{"compound": "Fe5Co3", "space_group": "R-3m, No. 166", "method": "DFT-r2SCAN", "absorption cross section per unit volume of a small sphere in water from 400 to 700 nm [μm²/μm³]": 14, "absorption cross section per unit volume of a small sphere in water from 700 to 1350 nm [μm²/μm³]": 5.6}
{"compound": "Nb3TeBr4Cl3", "space_group": "P3m1, No. 156", "method": "r2SCAN+rVV10", "electron density-of-states effective mass [m₀]": 5.5, "conduction band effective density of states N_c at room temperature [cm⁻³]": 3.2e+20, "energy difference between the first and second conduction bands [eV]": 0.63, "hole effective mass m_h* [m₀]": 9.1, "hole DOS effective mass [m₀]": 11, "effective valence band density of states (300 K) [cm⁻³]": 9.3e+20}